Simulation summary

At the ωB97M-V/SMD//B3LYP-D4 with no outer waters level, VCl(H2O)5²⁺ (aq) (octahedral, S = 1) shows a HOMO eigenvalue of -10.255 eV, a LUMO level (possibly a diffuse orbital) of -1.229 eV, a ΔG_solv (implicit solvent) of -978.7 kJ/mol and a dipole moment μ about the centre of mass of 13.97 D.
According to ωB97M-V/SMD//B3LYP-D4 with no outer waters, the [Ni(C2F3O2)(H2O)5]⁺ cation in water (octahedral, triplet, ligand bound by 1 carboxyl O; ligand, in any protonation state: trifluoroacetate) has a HOMO eigenvalue of -10.644 eV, a LUMO level (possibly a diffuse orbital) of 0.441 eV, a ΔG_solv (implicit solvent) of -394.4 kJ/mol and a dipole moment μ about the centre of mass of 22.64 D.
According to ωB97M-V/SMD//B3LYP-D4 with no outer waters, the aqueous [Au(C3H4N2)(OH)] complex (linear, singlet, ligand bound by 1 ring N, protonated at ring N; ligand, in any protonation state: imidazole) has a HOMO eigenvalue of -9.331 eV, a LUMO level (possibly a diffuse orbital) of 1.073 eV, a ΔG_solv (implicit solvent) of -92.9 kJ/mol and a dipole moment of 14.26 D.
At the ωB97M-V/SMD//B3LYP-D4 with no outer waters level, the aqueous [MoOF4(H2O)] complex (distorted octahedral structure, 2S + 1 = 1) shows a HOMO eigenvalue of -12.691 eV, a LUMO level (possibly a diffuse orbital) of -2.172 eV, a ΔG_solv (implicit solvent) of -49.1 kJ/mol and a dipole moment of 4.85 D.
At the ωB97M-V/SMD//B3LYP-D4 with no outer waters level, aqueous [MoO2(H3SiO4)(OH)(H2O)2] (distorted octahedral, singlet, ligand bound by 1 O, protonated at O ×3; ligand, in any protonation state: silicate) shows a HOMO eigenvalue of -11.031 eV, a LUMO level (possibly a diffuse orbital) of 0.146 eV, a ΔG_solv (implicit solvent) of -185.0 kJ/mol and a dipole moment of 18.24 D.
According to ωB97M-V/SMD//B3LYP-D4 with no outer waters, [Cu(CO3)(H2O)2]⁻ dissolved in water (T-shaped, singlet, ligand bound by 1 O; ligand, in any protonation state: carbonate) has a HOMO eigenvalue of -8.321 eV, a LUMO level (possibly a diffuse orbital) of 0.650 eV, a ΔG_solv (implicit solvent) of -421.1 kJ/mol and a dipole moment μ about the centre of mass of 21.16 D.
At the ωB97M-V/SMD//B3LYP-D4 with no outer waters level, aqueous C7H6N2 (singlet, protonated at ring N; ligand, in any protonation state: benzimidazole) shows a HOMO eigenvalue of -8.645 eV, a LUMO level (possibly a diffuse orbital) of 1.216 eV, a ΔG_solv (implicit solvent) of -44.0 kJ/mol and a dipole moment of 5.38 D.
At the ωB97M-V/SMD//B3LYP-D4 with no outer waters level, [ZrCl(OH)4(H2O)]⁻ dissolved in water (distorted octahedral structure, 2S + 1 = 1) shows a HOMO eigenvalue of -9.603 eV, a LUMO level (possibly a diffuse orbital) of 0.649 eV, a ΔG_solv (implicit solvent) of -316.8 kJ/mol and a dipole moment μ about the centre of mass of 8.05 D.
At the ωB97M-V/SMD//B3LYP-D4 with no outer waters level, [Cu(CN)2(H2O)2]⁻ dissolved in water (roughly seesaw, singlet, ligand bound by 2 C; ligand, in any protonation state: cyanide) shows a HOMO eigenvalue of -8.628 eV, a LUMO level (possibly a diffuse orbital) of 1.025 eV, a ΔG_solv (implicit solvent) of -258.2 kJ/mol and a dipole moment μ about the centre of mass of 5.58 D.
According to ωB97M-V/SMD//B3LYP-D4 with no outer waters, aqueous [In(C7H6N2)(OH)(H2O)4]²⁺ (octahedral, singlet, ligand bound by 1 ring N, protonated at ring N; ligand, in any protonation state: benzimidazole) has a HOMO eigenvalue of -9.203 eV, a LUMO level (possibly a diffuse orbital) of 0.112 eV, a ΔG_solv (implicit solvent) of -855.9 kJ/mol and a dipole moment μ about the centre of mass of 8.59 D.
At the ωB97M-V/SMD//B3LYP-D4 with no outer waters level, aqueous [Ru(NH3)5(H2O)]³⁺ (octahedral, doublet) shows a HOMO eigenvalue of -10.063 eV, a LUMO level (possibly a diffuse orbital) of -1.388 eV, a ΔG_solv (implicit solvent) of -1813.5 kJ/mol and a dipole moment μ about the centre of mass of 1.18 D.
According to ωB97M-V/SMD//B3LYP-D4 with no outer waters, the aqueous [PtCl(OH)(H2O)2] complex (singlet, square-planar structure) has a HOMO eigenvalue of -8.951 eV, a LUMO level (possibly a diffuse orbital) of 0.668 eV, a ΔG_solv (implicit solvent) of -124.9 kJ/mol and a dipole moment of 9.77 D.
According to ωB97M-V/SMD//B3LYP-D4 with no outer waters, Y(HO2)(H2O)6²⁺ (aq) (distorted dodecahedral, singlet, ligand bound by 1 O and 1 OH, protonated at coordinated O; ligand, in any protonation state: peroxide) has a HOMO eigenvalue of -9.995 eV, a LUMO level (possibly a diffuse orbital) of 0.335 eV, a ΔG_solv (implicit solvent) of -970.8 kJ/mol and a dipole moment μ about the centre of mass of 12.91 D.
According to ωB97M-V/SMD//B3LYP-D4 with no outer waters, [Ni(C4H3O6)(H2O)3]⁻ dissolved in water (octahedral, triplet, ligand bound by 1 alcohol O and 2 carboxyl O, protonated at alcohol O; ligand, in any protonation state: L-tartrate) has a HOMO eigenvalue of -8.564 eV, a LUMO level (possibly a diffuse orbital) of 0.684 eV, a ΔG_solv (implicit solvent) of -454.3 kJ/mol and a dipole moment μ about the centre of mass of 22.11 D.
According to ωB97M-V/SMD//B3LYP-D4 with no outer waters, Pb(NH3)2(H2O)2²⁺ (aq) (distorted seesaw, singlet) has a HOMO eigenvalue of -10.579 eV, a LUMO level (possibly a diffuse orbital) of 0.589 eV, a ΔG_solv (implicit solvent) of -922.1 kJ/mol and a dipole moment μ about the centre of mass of 7.37 D.
According to ωB97M-V/SMD//B3LYP-D4 with no outer waters, aqueous [Ag(S2O3)(H2O)]⁻ (linear, singlet, ligand bound by 1 S; ligand, in any protonation state: thiosulfate) has a HOMO eigenvalue of -8.450 eV, a LUMO level (possibly a diffuse orbital) of 0.446 eV, a ΔG_solv (implicit solvent) of -397.5 kJ/mol and a dipole moment μ about the centre of mass of 23.49 D.